[hybrid DFT (HSE06)] B4 zinc(II) oxide, copper-for-zinc substitution complexed with a fluorine-for-oxygen substitution, most stable geometry for each charge state (remark: not checked against measurements): trap level Et − Ev (+1/0) = 2.13 eV, pressure coefficient of the energy separation from the VBM up to the (+1/0) level = 1 meV/GPa, d[EC − ε(+1/0)]/dP = 15 meV/GPa
[PBE0-D3(BJ)//ωB97X-D3(BJ)] gas-phase dissociative ionization e⁻ + InMe3(PH3) → InMe2(PH3)⁺ + CH3 + 2 e⁻ (remark: not checked against measurements): Eth (thermochemical, 0 K) = 7.88 eV
[HSE06-D3(BJ)//r²SCAN+rVV10] H-covered Si(001)-2×1, reaction SiH3CH3(g) + H* → SiH2CH3* + H2(g) (exchange with a surface group; the two bonds swap partners) at a surface Si atom, 2.36 nm² cell (remark: its k-points omit Γ, so the gap may be too wide): E_LUMO of the reacted slab vs. vacuum (any gas-phase product removed) = -3.15 eV
[RPBE//rev-vdW-DF2] C₂H₂_ad → 2 CH_ad on Ir(211): ETS − EIS, with the adsorbed reactant as initial state = 1.09 eV, saddle-point energy with respect to the gaseous reactant = -1.47 eV
[rev-vdW-DF2] CH₂ on Al-terminated RuAl(100) with 7.4 preadsorbed CH₃ per nm², slab cell with a surface area of 1.07 nm²: nearest surface Al distance from adsorbate C = 2.00 angstrom, nearest surface Ru distance from adsorbate C = 2.45 angstrom, longest intra-adsorbate C-H bond length = 1.11 angstrom
[PBE0-D3(BJ)/SMD//B3LYP-D4] the aqueous cleavage of the Si-O bond of Si(OH)3-OTi(OH)3 (a cluster model of a silicate of Ti) by OH⁻, 3 further explicit waters, etchant at 1 mol/L, associative path (remark: this method missed its lab check; includes the metal's uptake of water; the metal may hold too few waters; forms with a further bridge, which can be much lower, were left out): free energy of the pre-reaction complex with respect to the isolated reactants at 25 °C = -57.3 kJ mol⁻¹, Gibbs free energy of the first transition state (Si-O bond formation and 2 H transfers) relative to the separated reactants at 25 °C = 21.8 kJ mol⁻¹, ΔG(separated reactants → intermediate adduct) at 25 °C = -1.6 kJ mol⁻¹, free energy of the second transition state (Si–O bond breaking) relative to the isolated reactants at 25 °C = 13.3 kJ mol⁻¹, ΔG of the product complex vs. separated reactants (25 °C) = -31.6 kJ mol⁻¹
[rev-vdW-DF2] *Mo(NH₂)(CO)₂ → *Mo(CO)₂ + *NH₂ on β-Mo₂N(001) (Mo/N-terminated) (remark: this method puts whole depositions too far uphill; the surface itself rearranges): ΔEr (each adsorbed species calculated separately) = 0.29 eV
[ωB97M-V//ωB97X-D3(BJ)] dissociative (e,2e) reaction of gas-phase HfCl(NH₂) leading to neutral Hf(NH₂) and the Cl⁺ ion (remark: not checked against measurements; the spin-orbit correction may lower a closed shell slightly too much): Eth (thermochemical, 0 K) = 18.20 eV